Simulation summary

## Ba2CuF7 (C2/c)
r²SCAN results
valence-band hole effective mass at an angle of 13° to the reciprocal axis a*: 15 mₑ
mh* along b: 23 mₑ
effective hole mass along a direction tilted 13° from the c axis: 43 mₑ

## HoKMo2O8 (Pbcn)
r²SCAN results
hole effective mass along c: 2.2 mₑ
hole mass along the a-axis: 2.8 mₑ

## C6H6N4O3Pb (P-1)
r2SCAN+rVV10 results
effective hole mass along a direction tilted 3° from the c axis: 3.2 mₑ
m*h (17° off [110]): 4.6 mₑ
m*h (14° off [1−10]): 9.5 mₑ

## Br2FrRb (R-3m)
r2SCAN+rVV10 results
hole effective mass in the ab plane: 4.1 mₑ
hole effective mass along c: 3.6 mₑ

## Ba3Hf2MnO9 (P-3m1)
r2SCAN+U results
hole effective mass in the ab plane: 2.2 mₑ
hole effective mass along c: 2.6 mₑ

## F6PdTl (P-1)
r²SCAN results
hole effective mass at 23° from the c* axis: 11 mₑ
m*h (10° off [1−10]): 13 mₑ
m*h (10° off [111]): 39 mₑ

## SrAl4Se7 (Pmn21)
r2SCAN+rVV10 results
mh* along b: 1.5 mₑ
hole effective mass along c: 3.2 mₑ
hole mass along the a-axis: 8.3 mₑ

## Bi2CaCdCs2 (P-4m2)
r2SCAN+rVV10 results
hole effective mass in the ab plane: 0.55 mₑ
hole effective mass along c: 2.9 mₑ

## LaCu2PuO2Te2 (P4mm)
r²SCAN results
hole effective mass in the ab plane: 0.68 mₑ
hole effective mass along c: 3.9 mₑ

## HfO9Se3 (Cc)
r²SCAN results
hole effective mass at 2° from the a axis: 3.6 mₑ
mh* along b: 8.9 mₑ
hole effective mass at 2° from the c* axis: 12 mₑ

## LaGaO3 (Imma)
r²SCAN results
hole mass along the a-axis: 1.3 mₑ
hole effective mass along c: 1.9 mₑ
mh* along b: 2.1 mₑ

## NaTlW2O8 (P2/c)
r²SCAN results
hole effective mass perpendicular to the ab plane: 1.8 mₑ
mh* along b: 10 mₑ
hole mass along the a-axis: 15 mₑ

## LiRb2Sb (Cmcm)
r2SCAN+rVV10 results
hole mass along the a-axis: 2.8 mₑ
hole effective mass along c: 2.8 mₑ
mh* along b: 6.5 mₑ

## Sr3W2O9 (R-3c)
r²SCAN results
hole effective mass in the ab plane: 3.1 mₑ
hole effective mass along c: 2.8 mₑ

## BiMg2O6P (Cmcm)
r²SCAN results
hole effective mass along c: 1.3 mₑ
hole mass along the a-axis: 2.2 mₑ
mh* along b: 27 mₑ

## Zr2Ni2InBi (I-42d)
r²SCAN results
hole effective mass in the ab plane: 1.0 mₑ
hole effective mass along c: 1.1 mₑ